DFT results

Calculations on ZnSnO<sub>2</sub> (P4mm, No. 99) with rVV10 (remark: doubtful) yield an orientationally averaged effective hole mass (harmonic average) of 1.276 mₑ. With DFT (r2SCAN), we obtain for CuCoNb (Imma, No. 74) a spin polarization near the Fermi level of 0.65 % and a largest on-site spin moment of 1.695 μ_B. Calculations on Zr<sub>3</sub>CN<sub>2</sub> (Immm, No. 71) (+2% axial strain in the [001] direction) with DFT (PBEsol) yield an atomic volume of 12.2 Å3/atom. With rev-vdW-DF2, we obtain for 2H-Ge ((0001)-plane biaxial strain: +3.6%) an energy relative to the unstrained structure of 27.15 meV per atom and an average of the two in-plane principal stresses (tension taken as positive) of 4.661 GPa. Calculations on Hf5ZrC2N4 (P-3m1) with MACE-MPA-0 (machine-learned potential) yield an atomic volume of 12.1 Å3/atom. Calculations on a sheet of MoWSe<sub>4</sub> (+1% in-plane biaxial strain) with HSE06@PBE yield a calculated energy gap of 1.82 eV. Calculations on SnHgK<sub>2</sub>Br<sub>6</sub> (P4/mmm, No. 123) with DFT (PBE) yield a calculated energy gap of 0.00 eV. Calculations on Sc2Cd3SnO8 (Cm) with SevenNet-0 (machine-learned potential) yield an enthalpy of formation of -2.00 eV atom⁻¹. With PET-OMAD-S (machine-learned potential), we obtain for TlCsCl<sub>3</sub> (Fm-3m, No. 225) (-2% axial strain in the [111] direction) an energy relative to the unstrained structure of 0.335 meV per atom and an applied uniaxial stress (σ > 0 for tension) of -0.192 GPa. With DFT (PBEsol), we obtain for Hf<sub>2</sub>GeTiO<sub>8</sub> (P-42m, No. 111) an atomic volume of 10.1 Å3/atom. With DFT (PBE), we obtain for SnGeSeS3 (P1) an atomic volume of 28.8 Å3/atom. With DFT (PBEsol), we obtain for AlInScN<sub>3</sub> (Cm, No. 8) an enthalpy of formation of -1.06 eV atom⁻¹. Calculations on CrTiN<sub>2</sub> (P4/mmm, No. 123) (+2.4% biaxial strain in (110), no Poisson relaxation) with r2SCAN+rVV10 yield a density of electronic states g(E) within roughly 0.2 eV on either side of the Fermi level of 0.312 states/eV per atom, an average band velocity magnitude at E<sub>F</sub> of 5.925 10⁵ m/s, a spin polarization near the Fermi level of -16.21 % and a largest on-site spin moment of 2.674 μ_B. Calculations on pyrochlore Ta<sub>2</sub>Pb<sub>2</sub>O<sub>7</sub> (Fd-3m, No. 227) (under an applied pressure of 6 GPa) with AM05 yield a calculated energy gap of 1.51 eV. With DFT (PBEsol), we obtain for PbB<sub>2</sub>CGe (Ima2, No. 46) (under an applied pressure of 12 GPa) a largest Ge–ligand distance in the first coordination shell of 2.136 angstrom and a change in cell volume of -13.06 %. With DFT (PBE), we obtain for a sheet of TiSe<sub>2</sub> (+1.2% in-plane biaxial strain) a work function Φ of 5.38 eV. With DFT (PBE), we obtain for ZnMgO<sub>2</sub> (R3m, No. 160) ((0001)-plane biaxial strain: +1%) a lowest optical phonon frequency at Γ (imaginary shown as negative) of 120.5 cm^-1 and an average electronic part of the relative permittivity of 3.864. With PW91, we obtain for ZnHgSeTe (R3m, No. 160) (-3% axial strain in the [0001] direction) an atomic volume of 29.0 Å3/atom. With HSE06@PBE, we obtain for Ruddlesden-Popper ZrSr<sub>2</sub>O<sub>4</sub> (I4/mmm, No. 139) (under an applied pressure of 4 GPa) a calculated minimum direct band gap of 5.291 eV. Calculations on Zn<sub>5</sub>CaO<sub>6</sub> (P-4m2, No. 115) with HSE06@PBE yield a calculated minimum direct band gap of 2.659 eV. With DFT (PBE), we obtain for ZnCdMg<sub>6</sub>O<sub>8</sub> (P4/mmm, No. 123) a calculated energy gap of 1.35 eV. Calculations on Sc<sub>2</sub>AsPO<sub>8</sub> (I-4m2, No. 119) ((001)-plane biaxial strain: -0.75%) with mBJ yield a calculated minimum direct band gap of 5.643 eV. Calculations on Li (Fm-3m, No. 225) with PBEsol+SOC yield a C<sub>44</sub> of 11.69 GPa and a Voigt-Reuss-Hill Poisson ratio ν<sub>VRH</sub> of 0.320. As measured, Li (bcc, Im-3m) has a Poisson's ratio of 0.36 (298 K). With DFT (LDA), we obtain for HCrO<sub>2</sub> (Pnma, No. 62) an enthalpy of formation of -1.88 eV atom⁻¹. Experiment gives Cr2O3(H2O) (phase not stated) a formation enthalpy of -360 kcal/mol, or -1.95 eV/atom (298 K).